Simulation summary

KTbS2 (R-3m, #166) was studied in rev-vdW-DF2, where its volumetric mass density equals 4.25 g/cm3 and its energy relative to the most stable decomposition products equals -175 meV atom⁻¹.
Within PBEsol, ScVGe (I4/mmm) is found to have a formation enthalpy of -0.63 eV per atom.
Within r2SCAN, MAX-phase V2GeC(20-23) is found to have a surface energy γ of 2.10 J m⁻².
Within r2SCAN, Ag2MgGeS4 (I-4, #82) is found to have a lowest E_f (antisite pair) of 0.36 eV.